DFT results

When Ti3FeRh2 (space group Cmmm, #65) is calculated with r2SCAN, the magnetic moment per atom is 0.2 μB/atom. When Ca2CoPoO6 (space group P21/c, #14) is calculated with r2SCAN+U, the magnetic moment per atom is 0.0 μB/atom. We ran r2SCAN+U on BaMnMo2O8 (space group R-3, #148) and found that its magnetic moment per atom is 0.0 μB/atom. When Na2ZnF5 (space group Immm, #71) is calculated with r2SCAN, the magnetic moment per atom is 0.1 μB/atom. We ran r2SCAN on Mg2ZrFe9 (space group R-3m, #166) and found that its magnetic moment per atom is 1.8 μB/atom. When Sc6RuGe2 (space group P-62m, #189) is calculated with r2SCAN, the magnetic moment per atom is 0.1 μB/atom. We ran r2SCAN on FeRh2 (space group I41/amd, #141) and found that its magnetic moment per atom is 0.0 μB/atom. When Y2Ge (space group Cmcm, #63) is calculated with r2SCAN, the magnetic moment per atom is 0.0 μB/atom. We ran r2SCAN+rVV10 on americium monotelluride (AmTe) (space group Fm-3m, #225) and found that its magnetic moment per atom is 3.5 μB/atom. When KU2(PO4)3 (space group R-3c, #167) is calculated with r2SCAN+U, the magnetic moment per atom is 0.2 μB/atom. We ran r2SCAN+U on K2Sr2NpO6 (space group C2/m, #12) and found that its magnetic moment per atom is 0.1 μB/atom. When CeGdSe3 (space group Pnma, #62) is calculated with r2SCAN+rVV10, the magnetic moment per atom is 0.2 μB/atom.